Simulation summary

Calculations on NbRuAl₂ (space group I4̄m2, tetragonal) with GGA-PBE yield a density of states N(E) averaged over approximately E_F ± 0.2 eV of 0.535 states/eV per atom and an average Fermi velocity of 3.705 10⁵ m/s.
With GGA-PBEsol, we obtain for L10 PdZn (space group P4/mmm) a density of states N(E) averaged over approximately E_F ± 0.2 eV of 0.211 states/eV per atom, an average Fermi velocity of 10.51 10⁵ m/s, a Hill-averaged shear modulus G_H of 58.29 GPa, a polycrystalline Young's modulus (Hill) of 156.8 GPa, an elastic stiffness coefficient c11 of 247.7 GPa and an elastic stiffness coefficient c12 of 107.7 GPa.